First-principles data

Crystal; Space group; Functional; Result
MnNb; #221; r²SCAN; E_form 0.02 eV per atom
Co8N; #225; r2SCAN+DMFT at 600 K with no U on the anions and a fixed double counting; "DMFT-calculated visible light transmission (VLT) through a 10 nm metal layer 24 %; theoretical paramagnetic-state gap in the dynamical mean-field theory calculation of optical properties 0.0 eV; optical spectral weight ratio SW_DMFT/SW_band (0.5 eV cutoff) 76 %; optical absorption coefficient α at λ = 5000 nm (DMFT) 43.2 per μm; reflectivity at 5000 nm (DMFT) 90 %; DMFT solar absorptance of a flat surface 31 %"
Bi3Cl4NdO4; #25; r²SCAN; "modulus of elasticity in shear 32 GPa; E-modulus 79 GPa"
orthorhombic Bi4O15SrTi4; -; r2SCAN with independent particles and HSE06's gap, at 589 nm; "Δn at 589 nm (for hν < direct Eg) 0.067; index of refraction at λ = 589 nm (if hν is below the direct bandgap) 2.38"